DFT results

| compound | symmetry | case | measured | method | remark | result |
|---|---|---|---|---|---|---|
| a-In–Ga–Zn–O with cation ratio In:Ga:Zn = 4:2:3 | - | O atom (bonded to 4 In; 3.23 Å from the defect) at an O vacancy (charge +2; the missing O was bonded to 2 In, 1 Ga and 1 Zn; nearest metals Zn at 2.0 Å, In at 2.3 Å, In at 2.4 Å, Ga at 2.5 Å and Ga at 2.7 Å) | - | DFT (r2SCAN) | not checked against measurements; a learned potential made the glass; without the cell's charged background, about 0.2 eV higher per unit of positive charge; with the core hole its sign may differ | initial-state ΔBE(O 1s) vs. the O mean in the defect-free film 0.15 eV; change in the atom's initial-state O 1s binding energy on introducing the defect 0.09 eV |
| AlIr | Pm-3m, #221 | randomly distributed Ir_Al substitutional defects, 24% of Al sites, equivalent to 11.8 per 100 total lattice sites | - | r²SCAN on PBEsol geometries | a cell changed shape, which a film might not allow | g(E<sub>F</sub>), electronic density of states per atom at the Fermi level 0.43 states/(eV atom) |
| InGaZnO<sub>4</sub> with an amorphous structure | - | O atom (bonded to 1 In, 1 Ga and 1 Zn; 3.04 Å from the defect) at an O vacancy (charge +2; the missing O was bonded to 2 In and 1 Ga; nearest metals In at 2.3 Å, In at 2.5 Å, Ga at 3.0 Å, In at 3.2 Å and Ga at 3.4 Å) | - | DFT (r2SCAN) | such values missed their lab check; a learned potential made the glass | C_Q(¹⁷O) 5.03 MHz; EFG asymmetry parameter η 0.64 |
| the Mo adatom on Al-terminated A15 Mo3Al(111) | - | ideal cut, lowest-energy termination | - | DFT (PBEsol) | the same calculation in r2SCAN missed its lab check on pure metals' adatoms; its lowest form is Mo on Al's site plus Al adatom; this ideal face wouldn't be stable in equilibrium | migration energy 2.01 eV; migration barrier counted from the lowest metastable state on its path 1.63 eV |
| Cr adatom defect in free-standing monolayer WS<sub>2</sub> (2H phase) | - | - | - | r²SCAN+rVV10 + spin-orbit coupling | such values missed their lab check | (+/0) thermodynamic transition level above the valence band edge 0.94 eV; (+/0) thermodynamic transition level below the conduction band edge 0.77 eV; absolute (+1/0) transition level (vacuum level = 0) -4.78 eV |
| porous organosilicate glass (SiCOH) with two methyl groups to three Si (modelled as Si27C18O45H54) | - | reaction Si-O + HBr → Si-Br + H-O of one molecule with one Si-O bond, at one 1.61 Å bond picked as typical, with the attacked Si bonded to 4 O, and the leaving O to 2 Si at an angle of 143° to the bond | - | transition-state theory on r²SCAN+rVV10 | not checked against measurements; the glass is a bond-switching model; the highest of 2 saddles; no tunnelling or back reaction | common logarithm of the preexponential factor A in s⁻¹ (T = 900 °C, zero-point contribution included) 12.0 |
| coherent epitaxial Ru film on Cu(111) | - | - | - | DFT (PBEsol) | the same calculation in r2SCAN+rVV10 missed its lab check on wetting | energy cost per film atom of growing monolayer 1 from strain-free bulk metal (negative when wetting is favoured) 0.94 eV; per-atom energy of added monolayer 2 with the unstrained bulk metal as zero 0.23 eV; per-atom energy of added monolayer 3 with the unstrained bulk metal as zero 0.34 eV; Δγ for the first monolayer, bulk-metal reference 2.73 J/m2; mean adatom binding energy in the first ML, gas-phase atom reference (positive = bound) 6.83 eV; energy of the substrate-capped first monolayer relative to the uncapped overlayer, per film atom -0.09 eV |
| SiH<sub>4</sub> adsorbed on the W (110) facet | - | - | - | r²SCAN+rVV10//rev-vdW-DF2 | the same calculation in rev-vdW-DF2 missed its lab check | adsorbate binding energy (negative = attractive) -3.17 eV |
| OH⁻-induced splitting of Si(NH<sub>2</sub>)<sub>3</sub>-NHBH<sub>2</sub> (SiBN model cluster) at its Si–N bond under aqueous conditions | - | associative pathway, 3 additional explicit waters, etchant concentration 1 mol/L | - | ωB97M-V/SMD//B3LYP-D4 | this method missed its lab check | relative Gibbs energy of the pre-reactive complex (25 °C, separated reactants as zero) 29.0 kJ/mol; ΔG at 25 °C from the separated reactants to the first transition state (Si–O bond formation with hydrogen transfer) 68.2 kJ/mol; Gibbs free energy of the intermediate (adduct) relative to the separated reactants at 25 °C 30.3 kJ/mol; free energy of the second transition state (Si–N bond breaking and hydrogen transfer) with respect to the isolated reactants at 25 °C 66.0 kJ/mol; free energy of the product complex with respect to the isolated reactants at 25 °C -37.0 kJ/mol |
| otherwise clean Si(001)-2×1 with in-plane strain ε∥ = +3.0% | - | reaction SiH2* → SiH* + H* (decomposition of an adsorbed fragment; the group's H moves to a surface Si atom that is two bonds from its site) bridging the two atoms of one dimer (Si and Si), surface supercell of 2.51 nm² | - | r²SCAN+rVV10 | not checked against measurements; a bare dimer is flat rather than buckled in some state; on this stretched face a flat dimer may be lower; the path was followed in a higher electronic state | reaction energy ΔE 0.03 eV |
| dissociation of adsorbed CH<sub>2</sub>CHCHCH<sub>2</sub> into CH<sub>2</sub>CHCHCH* and H* on Si-terminated t-MoSi<sub>2</sub>(112) (tetragonal) | - | - | - | r²SCAN+rVV10//rev-vdW-DF2 | not checked against measurements | ΔE<sub>rxn</sub> (species adsorbed separately) 0.19 eV |
| TiN | Fm-3m | (223) surface, unreconstructed, vicinal to N-ended (111), lowest-energy edge termination in PBEsol at midway chemical potentials, whose least coordinated atom is N with 3 neighbours, with 0.33 fewer N atoms per period than the crystal and its terraces would have | TiN (Fm-3m): work function 3.74 eV (approximate value) | LDA on rescaled PBEsol geometries | not checked against measurements | work function 6.28 eV |
| Ti-doped SnO<sub>2</sub> (P42/mnm, 6.25% of Sn sites substituted, 1.7×10²¹ cm⁻³) | - | neutral dopants on a regular lattice, r2SCAN cell of the dopant-free crystal, SOC off | - | HSE06 on r²SCAN geometries | not checked against measurements | ΔE<sub>VBM</sub> (doped minus undoped, host cores aligned) 0.064 eV; remaining spectral weight at the top of the valence band 98 %; Ti-projected weight of the valence-band edge 0.0 %; energy shift of the bottom of the conduction band on doping, with the cores of the host atoms lined up 0.223 eV; conduction-band-edge spectral weight after doping 93 %; Ti contribution to the conduction band minimum 1.1 % |
| amorphous Al<sub>2</sub>O<sub>3</sub> surface bearing 7.2 OH groups per nm² | - | reaction [C6H6N]* + Mo(NtBu)2(NMe2)2 → NMe2* + [C6H6N]Mo(NtBu)2(NMe2) (Mo(NtBu)2(NMe2)2 = bis(tert-butylimido)bis(dimethylamido)molybdenum) at a full inhibitor layer of aniline (bound by aniline + OH* → C6H6N* + H2O; 4.5 per nm²), cell footprint 1.11 nm², gas pressure set to 10 Pa | - | transition-state theory on ωB97M-V//r²SCAN+rVV10 | not checked against measurements; a higher saddle may lie on the way; a surface atom is drawn up, over an unknown barrier; an inhibitor lifts off the surface, over an unknown barrier; from a constrained structure, not a true saddle; includes a rearrangement of the surface; one patch of a glass that a learned potential made; the slab has a lower form; the top may be a constrained point on the way into the layer; with estimated vibrations | log10 of the reaction probability per surface collision at 250 °C -37.3 |
| amorphous In-Ga-Zn oxide (In:Ga:Zn = 10:1:1) | - | O atom (neighbours Ga at 1.91 Å (which has 3 O), Zn at 2.00 Å (5 O), In at 2.17 Å (5 O), In at 2.33 Å (5 O); 3.26 Å from the defect) at an O vacancy (charge +1; the missing O was bonded to 2 In and 1 Ga; nearest metals Ga at 2.0 Å, In at 2.3 Å, In at 2.7 Å, Zn at 3.6 Å and Ga at 3.8 Å) | - | LAK on r²SCAN geometries | a learned potential made the glass; this form is never the stable one in HSE06 | local s spin magnetization inside the PAW sphere 0.005 electrons; atomic p spin population (PAW sphere) 0.031 electrons |
| gas-phase dissociative ionization e⁻ + Al(SiMe3)Cl2 → Al(SiMe3)Cl + Cl⁺ + 2 e⁻ | - | - | - | CCSD(T)//ωB97X-D3(BJ) | not checked against measurements | thermodynamic threshold (T = 0 K) 17.93 eV |
| AlN(0001) with three NH<sub>2</sub> and one NH<sub>3</sub> per four surface Al atoms | - | reaction NH2* + Hacac → acac* + NH3 (Hacac = acetylacetone (enol)), cell footprint 1.00 nm², gas pressure set to 10 Pa | - | transition-state theory on optB88-vdW//r²SCAN+rVV10 | r2SCAN+rVV10 missed its lab check on sticking probabilities; an upper limit; from a constrained structure, not a true saddle; the polar slab has an unscreened field; with estimated vibrations | log10 of the net rate per site in s⁻¹ at 150 °C, for this reaction in the absence of competing ones -39.8; log10 of the net rate per site in s⁻¹ at 250 °C, for this reaction in the absence of competing ones -32.2; log10 of the net rate per site in s⁻¹ at 350 °C, for this reaction in the absence of competing ones -27.0; log10 of the net rate per site in s⁻¹ at 450 °C, for this reaction in the absence of competing ones -23.2 |
| LaCl<sub>2</sub>(OH<sub>2</sub>)⁺ + Cl + 2e⁻ channel in electron ionization of gaseous LaCl<sub>3</sub>(OH<sub>2</sub>) | - | - | - | B2GP-PLYP-D3(BJ)//ωB97X-D3(BJ) | not checked against measurements | thermodynamic threshold (T = 0 K) 10.83 eV |
| an O vacancy with added NH near the interface of amorphous SiO2 on amorphous InGaZnO4 (model 2) | - | 1.7 Å into the amorphous SiO2 from interface 1 | - | DFT (r2SCAN) | one site in one model; one charge is only metastable; the same calculation in HSE06 missed its lab check | +2/0 trap level above the valence band edge of amorphous InGaZnO<sub>4</sub> -0.18 eV; +1/0 trap level above the valence band edge of amorphous InGaZnO<sub>4</sub> -0.58 eV |
| pre-reactive complex for MoOF<sub>4</sub> + cyclo-(CH<sub>2</sub>SiH<sub>2</sub>CH<sub>2</sub>SiH<sub>2</sub>) → MoO(CH<sub>2</sub>SiH<sub>2</sub>CH<sub>2</sub>SiH<sub>2</sub>F)F<sub>3</sub> (gas phase) | - | singlet; second reactant: a molecular model of a carbosilane ring of two Si; surface modeled: a low-k organosilicate | - | ωB97X-D3(BJ) | - | Mo–F distance (bond broken in the reaction) 1.85 Å; Mo-F MBO (bond broken on reaction) 0.84; Si–C distance (bond broken in the reaction) 1.88 Å; Si-C MBO (bond broken on reaction) 1.07; Mo–C separation for the bond created by the reaction 4.11 Å; Mayer bond order of the Mo–C bond formed in the reaction 0.00 |
| gaseous HfCl2(OEt) | - | name: dichloro(ethoxo)hafnium | - | CCSD(T)//ωB97X-D3(BJ) | not checked against measurements | vertical ionization potential 7.29 eV; AIE 7.05 eV; E(neutral) − E(anion) with both at the neutral equilibrium geometry 1.01 eV; EA (adiabatic) 1.07 eV; vertical detachment energy of the anion 1.14 eV |
| gas-phase negative ion formation via e⁻ + BH(OH)<sub>2</sub> → B(OH)<sub>2</sub> + H⁻ | - | - | - | B2GP-PLYP-D3(BJ)//ωB97X-D3(BJ) | not checked against measurements | thermodynamic threshold (T = 0 K) 3.94 eV |
| amorphous Ga-Zn oxide (Ga:Zn = 5:1) | - | Zn atom (neighbours O at 1.97, 1.97, 2.01 and 2.13 Å; H at 1.83 Å; nearest metal Ga at 2.85 Å; 1.83 Å from the defect) at interstitial H (charge 0; as H on metal; nearest metals Zn at 1.8 Å, Zn at 2.3 Å, Ga at 2.5 Å, Ga at 2.9 Å and Ga at 3.1 Å) | - | DFT (r2SCAN) | a learned potential made the glass; this form is never the stable one in HSE06 | local s spin magnetization inside the PAW sphere -0.007 electrons; atomic p spin population (PAW sphere) 0.004 electrons; on-site d spin population (PAW sphere) 0.052 electrons |
| hexagonal lanthanum sesquioxide | P-3m1, #164 | oxygen divacancy (V<sub>O</sub>–V<sub>O</sub>), charge +1, spin 1/2, on the O site with 6 La at a mean 2.73 Å and the O site with 4 La at a mean 2.39 Å, about Cs symmetry, nucleus: La with 6 O at 2.35 to 2.71 Å, with the most spin | - | hybrid DFT (HSE06) | hardly checked against measurements for such a metal; the orbital term is left out, and may be large; the isotropic part lacks core polarization | ¹³⁹La isotropic hyperfine coupling constant 218 MHz; anisotropic HF constant b of ¹³⁹La (defined by A∥ = a + 2b) 23.9 MHz |
| titanium (Ti) | P6<sub>3</sub>/mmc, #194 | B–vacancy complex | - | r²SCAN+rVV10 on rescaled r²SCAN geometries | not checked against measurements | log10 of the vacancy concentration per host atom required to trap 50% of the B at 100 °C -17.9; log10 of the vacancy concentration per host atom required to trap 50% of the B at 400 °C -10.4; log10 of the vacancy concentration per host atom required to trap 50% of the B at 800 °C -7.0 |
| wurtzite GaN | P63mc | Li on Ga's site next to Sn on Ga's site, charge 0, C1 symmetry, local vibrational mode: the 5th highest of 5, in a phonon gap | - | DFT (r2SCAN) | its lab check passed, but had no case like this | harmonic vibrational wavenumber 367 1/cm; vibrational frequency in the harmonic approximation with lithium-6 rather than lithium-7 in the defect centre 387 1/cm |
| dissociation of adsorbed CHOH into adsorbed HCO and H on the Co/Si-terminated CoSi(100) surface | - | - | - | r²SCAN+rVV10//rev-vdW-DF2 | not checked against measurements; the slab's lower magnetic state isn't used | ΔE<sub>rxn</sub> (species adsorbed separately) -0.39 eV |
| loss of OH from CF<sub>3</sub>OH to give CF<sub>3</sub> in the gas phase | - | parent molecule: trifluoromethanol | - | B2GP-PLYP-D3(BJ)//ωB97X-D3(BJ) | not checked against measurements | bond dissociation energy at 0 K 4.74 eV |
| reaction RuO<sub>2</sub>H(g) → Ru(O)H(g) + O(g) | - | - | - | B2GP-PLYP-D3(BJ)//ωB97X-D3(BJ) | not checked against measurements | bond dissociation energy at 0 K 5.53 eV |
| In adatom on porous free-standing graphene lacking one six-atom ring, with 6 in-plane O atoms taking the place of the rim atoms | - | - | - | RPBE on r²SCAN+rVV10 geometries | the same calculation in r2SCAN+rVV10 missed its lab check | binding strength at the deepest site, measured from the isolated atom (positive if bound) 0.49 eV; relative energy of the permeation transition state (reference: isolated atom) -0.45 eV; energy at the most stable site relative to an adatom on the pristine sheet -0.13 eV; ΔE<sub>TS</sub> for passing through the sheet (ref. adatom on pristine sheet) -0.09 eV |
| reaction ScCl<sub>3</sub>(CO)(g) → ScCl<sub>2</sub>(CO)(g) + Cl(g) | - | - | - | CCSD(T)//ωB97X-D3(BJ) | not checked against measurements | bond dissociation energy at 0 K 5.09 eV |
| a-In–Ga–Zn–O with cation ratio In:Ga:Zn = 1:3:2 | - | O atom (bonded to 1 In, 1 Ga and 1 Zn; 2.57 Å from the defect) at interstitial H (charge -1; as H on metal; nearest metals Zn at 1.7 Å, Zn at 1.7 Å, Ga at 2.8 Å, Ga at 3.0 Å and Ga at 3.4 Å) | - | DFT (r2SCAN) | such values missed their lab check; a learned potential made the glass; usually not the lowest form at this charge | C_Q(¹⁷O) 4.76 MHz; EFG asymmetry parameter η 0.74 |